Calculated properties

| Crystal | System | Method | Remark | Result |
|---|---|---|---|---|
| amorphous O₆₀Sr₂₀Ti₂₀ | electrons trapped by the film itself, averaged over sites | HSE06 | this method failed its lab check; a learned potential made the glass; often metastable | ε(2−/−) − Ev 5.09 eV; Ec − ε(2−/−) -0.28 eV |
| amorphous Se₃₉Ge₃₅Si₂₆ | - | r2SCAN+rVV10 | a learned potential made the glass; this method failed its lab check; its conductivities tend to be low | Allen–Feldman thermal conductivity κAF at 300 K 0.223 W/(m K); α(300 K) 0.152 mm²/s |
| amorphous Ge78Pb22 oxide | - | r2SCAN+rVV10 | a learned potential made the glass | optical relative permittivity ε_opt 3.17; ε_static 9.40 |
| amorphous SiO₂-La₂O₃-TiO₂ (molar ratio 59.9:19.8:20.4) | - | r2SCAN+rVV10 | a learned potential made the glass | optical relative permittivity ε_opt 3.30; ε_static 12.7 |